DFT results

We ran HSE06 on Pd2MgCu3 in P4/mmm and found that its wavenumber of the lowest-lying optical phonon at the Brillouin zone centre (negative if imaginary) is 90.97 cm-1.
When KMgCuS2 in P2/c is calculated with r²SCAN, the wavenumber of the lowest-lying optical phonon at the Brillouin zone centre (negative if imaginary) is 14.55 cm-1.
We ran PBEsol on wurtzite-derived Zn2PN3 (uniaxially strained by -1% along [100]) and found that its wavenumber of the lowest-lying optical phonon at the Brillouin zone centre (negative if imaginary) is 127.5 cm-1, its direction-averaged optical dielectric constant is 5.461 and its long-wavelength index of refraction (isotropic average) is 2.337.
We ran PET-OMat-S (machine-learned potential) on layered perovskite Sr2VO4 (+3% biaxial strain parallel to (001)) and found that its wavenumber of the lowest-lying optical phonon at the Brillouin zone centre (negative if imaginary) is 22.33 cm-1.